First-principles data

With DFT-LDA, we obtain for polar orthorhombic (Pca21) ZrO2 with Al on 6.25% of the cation sites and H on 3.12% of the anion sites (stress-free, one quasi-random Zr30Al2O62H2 cell, single domain, axis 1 the long one and 3 along the polarization as counted from fluorite) (remark: not checked against measurements) a d33 piezoelectric coefficient of -4.9 pm/V, a d31 piezoelectric coefficient of -1.0 pm/V, a d32 piezoelectric coefficient of -3.2 pm/V, a d15 piezoelectric coefficient of -2.7 pm/V, a d24 piezoelectric coefficient of 9.5 pm/V and a d33,f (clamped film, along c) of -6.37 pm/V. With DFT-LDA, we obtain for Ho-substituted polar orthorhombic HfO₂ with Ho on 6.25% of cation sites and 1.56% of the O sites vacant to compensate it (fully relaxed (zero stress), one Hf₃₀Ho₂O₆₃ SQS realization, single ferroelectric domain, Voigt axes 1 ∥ long lattice vector and 3 ∥ P counted from fluorite) (remark: not checked against measurements) a d33 piezoelectric coefficient of -2.6 pm/V, a d31 piezoelectric coefficient of -0.8 pm/V, a d32 piezoelectric coefficient of -2.1 pm/V, a d15 piezoelectric coefficient of -1.2 pm/V, a d24 piezoelectric coefficient of 7.6 pm/V and a d33,f (clamped film, along c) of -3.61 pm/V. Calculations on Ga-substituted polar orthorhombic Hf₀.₂₅Zr₀.₇₅O₂ with Ga on 12.5% of cation sites and 3.12% of the O sites vacant to compensate it (fully relaxed (zero stress), one Zr₂₁Hf₇Ga₄O₆₂ SQS realization, single ferroelectric domain, Voigt axes 1 ∥ long lattice vector and 3 ∥ P counted from fluorite) with DFT-LDA (remark: not checked against measurements; the polar phase is strongly distorted; uncertain, as one strain is very soft) yield a d33 piezoelectric coefficient of -7.4 pm/V, a d31 piezoelectric coefficient of 39.0 pm/V, a d32 piezoelectric coefficient of -23.0 pm/V, a d15 piezoelectric coefficient of 0.9 pm/V and a d24 piezoelectric coefficient of 56.5 pm/V. With DFT-LDA, we obtain for wurtzite Al0.67Sc0.33N with Hf on 8.33% of the cation sites and C on 8.33% of the anion sites (stress-free, one quasi-random Al28Sc16Hf4C4N44 cell, single domain) (remark: the same calculation in r2SCAN+rVV10 missed its lab check) a d33 piezoelectric coefficient of 55.7 pm/V, a d31 piezoelectric coefficient of -18.8 pm/V, a d15 piezoelectric coefficient of -1.6 pm/V and a d33,f (clamped film, along c) of 22.24 pm/V. With r²SCAN, we obtain for wz-AlN:Sr,Sn with 25% Sr and 25% Sn as percentages of all cation sites (0 GPa, Al₂₄Sr₁₂Sn₁₂N₄₈ quasirandom supercell, single configuration, one polar domain) (remark: the same calculation in r2SCAN+rVV10 missed its lab check; the gap is narrow, which makes responses unsure) a d33 piezoelectric coefficient of 8.8 pm/V, a d31 piezoelectric coefficient of -3.0 pm/V, a d15 piezoelectric coefficient of -3.0 pm/V and a d33,f (clamped film, along c) of 6.52 pm/V. Calculations on Mg-substituted polar orthorhombic Hf₀.₂₅Zr₀.₇₅O₂ with Mg on 6.25% of cation sites and 3.12% of the O sites vacant to compensate it (fully relaxed (zero stress), one Zr₂₃Hf₇Mg₂O₆₂ SQS realization, single ferroelectric domain, Voigt axes 1 ∥ long lattice vector and 3 ∥ P counted from fluorite) with r²SCAN+rVV10 (remark: not checked against measurements) yield a d33 piezoelectric coefficient of -1.0 pm/V, a d31 piezoelectric coefficient of -0.1 pm/V, a d32 piezoelectric coefficient of -2.8 pm/V, a d15 piezoelectric coefficient of 0.3 pm/V, a d24 piezoelectric coefficient of 10.0 pm/V and a d33,f (clamped film, along c) of -1.96 pm/V. With GGA-PBEsol, we obtain for wurtzite Zn0.67Mg0.33O with Ga on 4.17% of the cation sites and compensating vacancies on 2.08% of the cation sites (stress-free, one quasi-random Zn29Mg16Ga2O48 cell, single domain) (remark: the same calculation in r2SCAN+rVV10 missed its lab check) a d33 piezoelectric coefficient of 16.3 pm/V, a d31 piezoelectric coefficient of -7.3 pm/V, a d15 piezoelectric coefficient of -11.3 pm/V and a d33,f (clamped film, along c) of 8.25 pm/V. Calculations on cation-codoped polar orthorhombic HfO₂ containing Mg (3.12% of cation sites) and W (3.12% of cation sites) (fully relaxed (zero stress), one Hf₃₀MgWO₆₄ SQS realization, single ferroelectric domain, Voigt axes 1 ∥ long lattice vector and 3 ∥ P counted from fluorite) with r²SCAN+rVV10 (remark: not checked against measurements) yield a d33 piezoelectric coefficient of -2.0 pm/V, a d31 piezoelectric coefficient of -3.7 pm/V, a d32 piezoelectric coefficient of -1.7 pm/V, a d15 piezoelectric coefficient of -3.1 pm/V, a d24 piezoelectric coefficient of 6.7 pm/V and a d33,f (clamped film, along c) of -3.62 pm/V. With GGA-PBEsol, we obtain for Y,H-codoped polar orthorhombic HfO₂ (Pca2₁) with Y on 6.25% of cation sites and H on 3.12% of anion sites (fully relaxed (zero stress), one Hf₃₀Y₂O₆₂H₂ SQS realization, single ferroelectric domain, Voigt axes 1 ∥ long lattice vector and 3 ∥ P counted from fluorite) (remark: not checked against measurements) a d33 piezoelectric coefficient of -2.0 pm/V, a d31 piezoelectric coefficient of -2.3 pm/V, a d32 piezoelectric coefficient of -1.9 pm/V, a d15 piezoelectric coefficient of -2.2 pm/V, a d24 piezoelectric coefficient of 7.2 pm/V and a d33,f (clamped film, along c) of -3.41 pm/V. With r²SCAN, we obtain for cation-codoped polar orthorhombic HfO₂ containing La (6.25% of cation sites) and W (3.12% of cation sites) (fully relaxed (zero stress), one Hf₂₉La₂WO₆₄ SQS realization, single ferroelectric domain, Voigt axes 1 ∥ long lattice vector and 3 ∥ P counted from fluorite) (remark: not checked against measurements) a d33 piezoelectric coefficient of -2.0 pm/V, a d31 piezoelectric coefficient of -6.9 pm/V, a d32 piezoelectric coefficient of -1.4 pm/V, a d15 piezoelectric coefficient of -4.7 pm/V, a d24 piezoelectric coefficient of 6.3 pm/V and a d33,f (clamped film, along c) of -4.14 pm/V. Calculations on wz-Al₀.₆₇Sc₀.₃₃N alloyed with As at an anion fraction of 8.33% (0 GPa, Al₃₂Sc₁₆N₄₄As₄ quasirandom supercell, single configuration, one polar domain) with HSE (remark: the same calculation in r2SCAN+rVV10 missed its lab check) yield a d33 piezoelectric coefficient of 10.1 pm/V, a d31 piezoelectric coefficient of -3.9 pm/V, a d15 piezoelectric coefficient of -2.7 pm/V and a d33,f (clamped film, along c) of 6.67 pm/V. With r²SCAN+rVV10, we obtain for wz-GaN:Be,Hf with 8.33% Be and 8.33% Hf as percentages of all cation sites (0 GPa, Ga₄₀Be₄Hf₄N₄₈ quasirandom supercell, single configuration, one polar domain) (remark: this method missed its lab check) a d33 piezoelectric coefficient of 4.0 pm/V, a d31 piezoelectric coefficient of -1.8 pm/V, a d15 piezoelectric coefficient of -3.0 pm/V and a d33,f (clamped film, along c) of 2.81 pm/V. Calculations on wz-GaN alloyed with P at an anion fraction of 8.33% (monodomain state, Ga₄₈P₄N₄₄ cell at its equilibrium lattice parameters) with HSE (remark: the same calculation in r2SCAN+rVV10 missed its lab check) yield a d33 piezoelectric coefficient of 2.4 pm/V, a d31 piezoelectric coefficient of -1.2 pm/V, a d15 piezoelectric coefficient of -2.7 pm/V and a d33,f (clamped film, along c) of 1.84 pm/V. Calculations on Ho-substituted polar orthorhombic ZrO₂ with Ho on 12.5% of cation sites and 3.12% of the O sites vacant to compensate it (fully relaxed (zero stress), one Zr₂₈Ho₄O₆₂ SQS realization, single ferroelectric domain, Voigt axes 1 ∥ long lattice vector and 3 ∥ P counted from fluorite) with r²SCAN+rVV10 (remark: not checked against measurements; a more distorted form of the stress-free polar phase is lower) yield a d33 piezoelectric coefficient of -2.1 pm/V, a d31 piezoelectric coefficient of 1.1 pm/V, a d32 piezoelectric coefficient of -3.3 pm/V, a d15 piezoelectric coefficient of 0.4 pm/V, a d24 piezoelectric coefficient of 11.1 pm/V and a d33,f (clamped film, along c) of -2.86 pm/V. Calculations on polar orthorhombic (Pca21) ZrO2 with Ge on 6.25% of the cation sites and Ti on 6.25% of the cation sites (stress-free, one quasi-random Zr28Ge2Ti2O64 cell, single domain, axis 1 the long one and 3 along the polarization as counted from fluorite) with DFT-LDA (remark: not checked against measurements; uncertain, as one strain is very soft) yield a d33 piezoelectric coefficient of -4.3 pm/V, a d31 piezoelectric coefficient of -5.5 pm/V, a d32 piezoelectric coefficient of -4.2 pm/V, a d15 piezoelectric coefficient of -5.3 pm/V and a d24 piezoelectric coefficient of 14.7 pm/V. Calculations on layered Y-doped Pca2₁ HfO₂, Y on 12.5% of cation sites filling adjacent cation planes ⊥ b in turn, with compensating vacancies on 3.12% of O sites (cell and ions relaxed to zero stress, Hf₂₈Y₄O₆₂ cell, single-domain state, 1 along the long axis, 3 along P measured from the fluorite phase) with r²SCAN (remark: not checked against measurements) yield a d33 piezoelectric coefficient of -1.3 pm/V, a d31 piezoelectric coefficient of -2.4 pm/V, a d32 piezoelectric coefficient of -2.0 pm/V, a d15 piezoelectric coefficient of -1.5 pm/V, a d24 piezoelectric coefficient of 6.5 pm/V and a d33,f (clamped film, along c) of -2.63 pm/V.